Computed values

compound, symmetry, system, theory, remark, result
Pd₈Pt₂Rh (001), C2/m, slab thickness = 11.8 Å, hybrid DFT (HSE06), -, calculated bandgap energy 0.00 eV
CoCrPt₂, P4/mmm, "neutral Co vacancy, 32-atom cell, μi = μi(pure element)", SevenNet-l3i5 (machine-learned potential), -, formation enthalpy 0.91 eV
VCo8, I4/mmm, "(110) surface, 15.7 Å film", DFT (PBEsol), doubtful, total magnetic moment per atom 1.13 μB/atom
tetragonal scheelite BiO₄V, I4₁/a, "Cd substitutional on vanadium, substitution level 1/4", TASK, -, net spin magnetization integrated over the cell 1 Bohr magnetons; maximum spin magnetic moment on a single atom 0.237 Bohr magnetons
Al₂Ir₂MnNiTi₂, P-4m2, "neutral Mn-on-Ir antisite (site 2 of 2), 32-atom cell, μi = μi(pure element)", vdW-DF-cx, doubtful: it includes the strain energy of another functional's geometry, formation enthalpy 1.76 eV
Cu2SiS2Se, Imm2, "(010) surface, 11.0 Å film", vdW-DF-cx, doubtful: it includes the strain energy of another functional's geometry, E_surf 0.57 J/m2
Al₂₇Ir₈Ta, Cm, pair in the close arrangement, DFT (r2SCAN), -, minimum Ta–Ta separation 3.943 Å
Ag₂Au₉Sn, P4/mmm, "neutral Sn-on-Au antisite (site 3 of 4), 24 atoms per supercell", DFT (r2SCAN), -, mean outward relaxation of the nearest neighbours around the defect 0.020 Å; maximum change in position of a host atom 0.045 Å
FSeY (11-20), P6₃/mmc, slab thickness = 5.9 Å, hybrid DFT (HSE06), -, E_surf 0.75 J/m2
ordered Mo₀.₅W₀.₅Ru₂Ni₂, Amm2, -, DFT (r2SCAN), -, volume 12.8 Å³ per atom
AuNb₆Rh, Pm-3, "Cd substitutional on Au, substitution level 1/4", DFT (r2SCAN), -, "near-Fermi-level density of states (DOS, window half-width ≈ 0.4 eV) 0.935 states/eV per atom"
Ge7Si, Pm, "neutral Ge vacancy (site 2 of 7), 32-atom cell", DFT (PBEsol), doubtful, net spin magnetization integrated over the cell 0.466 Bohr magnetons; maximum spin magnetic moment on a single atom 0.092 Bohr magnetons
Li5CuSb2S8, P1, -, DFT (PBEsol), -, calculated bandgap energy 1.20 eV
MgRh5Zn4, P4/mmm, "(110) surface, 8.5 Å film", hybrid DFT (HSE06), -, calculated bandgap energy 0.00 eV
Pb2O3, -, "(001) film, about 9 Å thick", DFT (PBEsol), -, calculated min. direct gap 0.771 eV
CoNi₅, P4/mmm, -, MS1, -, total magnetic moment per atom 0.91 μB/atom
BaLaP₂Pd₂, P-3m1, -, DFT (r2SCAN), -, volume 22.8 Å³ per atom
Ba₂O₄Ta (001), I4/mmm, slab thickness = 6.6 Å, DFT (r2SCAN), -, "near-Fermi-level density of states (DOS, window half-width ≈ 0.2 eV) 0.305 states/eV per atom"
ordered HfS₀.₅Se₁.₅, P2₁/m, -, rVV10, -, formation enthalpy -1.38 eV/atom
CIn₂OY₆, Fm-3m, "neutral In-on-Y antisite, 30-atom cell, μi = μi(pure element)", DFT (r2SCAN), -, formation enthalpy 1.72 eV
θ-Al₂Cu, -, -, LAK, -, "near-Fermi-level density of states (DOS, window half-width ≈ 0.4 eV) 0.317 states/eV per atom"
Au₂BaInSn, I-4m2, -, PET-OMat-S (machine-learned potential), -, minimum optical phonon frequency ω_min at the Γ point (imaginary modes negative) 41.78 cm^-1
Ti3C2N, C2/m, -, HISS+SOC, -, "near-Fermi-level density of states (DOS, window half-width ≈ 0.4 eV) 0.183 states/eV per atom"
YTe2, P4/nmm, "(100) surface, 15.3 Å film", hybrid DFT (HSE06), doubtful, "near-Fermi-level density of states (DOS, window half-width ≈ 0.2 eV) 0.235 states/eV per atom"
In₅NiY₃, P31m, -, r2SCAN+rVV10, -, "near-Fermi-level density of states (DOS, window half-width ≈ 0.4 eV) 0.344 states/eV per atom"
Fe₂P₂U, I4/mmm, -, DFT (PBEsol), -, length of lattice vector a 3.758 Å; lattice parameter c 9.210 Å
AlFeMnW (110), F-43m, slab thickness = 6.2 Å, SOGGA, -, E_vac − EF 4.86 eV
Rh₇Sb₆Yb₄, Im-3m, -, r2SCAN+rVV10, -, "near-Fermi-level density of states (DOS, window half-width ≈ 0.4 eV) 3.615 states/eV per atom"
Ti4WAl2C3, R3m, "neutral Ti vacancy (site 4 of 4), 40-atom cell", TM, -, "near-Fermi-level density of states (DOS, window half-width ≈ 0.4 eV) 0.388 states/eV per atom"
CsMgBi, P4/nmm, -, DFT (PBEsol), -, ΘD (elastic) 141.3 K
Al₃IrNi₂Y₃ (10-10), P-62m, slab thickness = 6.0 Å, BLYP, -, "near-Fermi-level density of states (DOS, window half-width ≈ 0.2 eV) 0.742 states/eV per atom"
H₃Li₃N₂, Pm, -, DFT (r2SCAN), -, length of lattice vector a 3.673 Å; b 3.392 Å; lattice parameter c 5.137 Å